Calculated properties

* BiMgS<sub>2</sub>Cl (C2/m): hybrid DFT (HSE06) calculated band gap 3.06 eV
* ErRh2Ge2 (I4/mmm): DFT (r2SCAN) width of hyperbolic range 0.00 eV, mean interband ε2 from 800 to 2500 nm 31
* ZrSiTe<sub>4</sub> (Cmc2<sub>1</sub>): DFT (r2SCAN) r2SCAN gap without the coupling 0.52 eV
* K<sub>2</sub>HfI<sub>2</sub>Br<sub>4</sub> (I4/mmm): r2SCAN+rVV10 electron mass (in the ab plane) 2.1 m_e, electron mass (along c) 0.79 m_e
* AgCuHgF₆ (P4₂nm): DFT (r2SCAN) energy above hull 32 meV/atom, cohesive energy 2.96 eV/atom, density 6.36 g/cm³, formation energy with spin-orbit coupling -1.562 eV/atom
* K<sub>2</sub>BeSnF<sub>6</sub> (P1): DFT (r2SCAN) distance to the next valence band 1.82 eV
* Sr<sub>2</sub>VS<sub>4</sub> (P2<sub>1</sub>/m): r2SCAN+rVV10 elastic constant (C46) -5.6 GPa
* Rh3ZnGa2 (P-3m1): DFT (r2SCAN) interband ε2 (0.5 eV) 13, interband ε2 (0.75 eV) 14, interband ε2 (1 eV) 16, interband ε2 (1.25 eV) 19, interband ε2 (1.5 eV) 20, interband ε2 (2 eV) 17
* half-Heusler ZrNiSn (F-43m): DFT (r2SCAN) electrons per atom (filled shells, Sn 5p) 3.1, band centre from the valence band top (filled shells, Sn 5p) -2.40 eV
* Ni<sub>3</sub>RhSe<sub>4</sub> (P-43m): DFT (r2SCAN) mean interband ε2 from 800 to 2500 nm 41
* beta-HfF<sub>4</sub>: DFT (r2SCAN) nearest neighbours (Hf–F) 2.05 Å
* Rb2TbGaSi4O12 (C2/c): DFT (r2SCAN) electron density of states mass 0.53 m_e, effective density of conduction states at 300 K 9.7e+18 per cm³, distance to the next conduction band 0.71 eV, hole mass 14 m_e, hole density of states mass 10 m_e, effective density of valence states at 300 K 8.1e+20 per cm³